rev-vdW-DF2//r2SCAN+rVV10 predicts that the reaction OH* + CF3COOH → O2CCF3* + H2O (surface group's replacement) on a-SiO₂ surface, OH coverage 4.1 nm⁻² (in-plane supercell area 1.45 nm²) (remark: not checked against measurements; one patch of a glass that a learned potential made) has a ΔE‡ (from the adsorbed state) of 1.09 eV, a TS energy vs. separated reactants of 0.17 eV and an Eb,rev referenced to the adsorbed products of 0.59 eV.
HSE06-D3(BJ)//r2SCAN+rVV10 predicts that the reaction GeH3* + H* → GeH2* + H2(g) (elimination from an adsorbed fragment; the group's H leaves with the other site's H, and its Ge atom bonds to that site) at the two atoms of one dimer (Si-GeH3 and Si-H) on otherwise H-covered Si(001)-2×1 (2.36 nm² cell) (remark: not checked against measurements; a lower path may exist; the saddle may be that of another motion) has an activation energy of 2.82 eV and an Eb,rev referenced to the adsorbed products of 1.56 eV.